Calculated properties

At the vdW-DF2 level, PbSnSeS in Pmm2 shows a volume of 31.0 Å³/atom.
According to DFT-PBEsol, In3Al2GaP5Bi in Cm has a volume of 24.4 Å³/atom.
At the DFT-PBEsol level, ZrTi2O in Imma shows a Poisson's ratio (Hill average) of 0.245, a longitudinal speed of sound in a polycrystal of 7.033 km/s, a transverse speed of sound in a polycrystal of 4.089 km/s and an elastic Debye temperature of 553.7 K.
At the GFN1-xTB (tight binding) level, 2H-SiC in P63mc (started as wurtzite) shows an energy relative to the P63mc structure of 19.63 meV/atom.